(111)A-oriented GaAs with a clean 2×2 surface, neutral Al atom on Ga's site, 1.66 nm² cell; RPBE//r²SCAN+rVV10 (remark: r2SCAN+rVV10 missed its lab check); segregation energy from the fifth atomic layer to the top atomic layer (negative if favourable) 0.30 eV; E_seg (atomic layer 5 → 3, negative if favorable) -0.01 eV
(111)A-oriented GaAs with a clean 2×2 surface, neutral Zn atom on Ga's site, 1.66 nm² cell; HSE06-D3(BJ)//r²SCAN+rVV10 (remark: r2SCAN+rVV10 missed its lab check; a carrier lies partly on the slab's underside; its electronic state is in doubt); segregation energy from the fifth atomic layer to the top atomic layer (negative if favourable) -0.31 eV; E_seg (atomic layer 5 → 3, negative if favorable) -0.11 eV